First-principles data

Crystal; System; Functional; Minimum adsorbate–surface C–Ir distance [angstrom]; Maximum C-C bond length within the adsorbate [angstrom]
1,3-c-C6H8 adsorbate on Ir(211); chd: 1,3-cyclohexadiene; rev-vdW-DF2; 2.17; 1.53